Q: What does r2SCAN+rVV10 give for Al2Ba3Si2H4 (R-3m, #166)?
A: The E_form is -0.56 eV per atom.

Q: What does r2SCAN+rVV10 give for Zn2GeS4 (I-4, #82)?
A: The E_form is -0.72 eV per atom.

Q: What does PBEsol give for Ce4H(NH2)3N4 (P1)?
A: The E_form is -0.88 eV per atom.

Task: estimate the r2SCAN result for HfCu4In (P-6m2).
Answer: E_form -0.15 eV per atom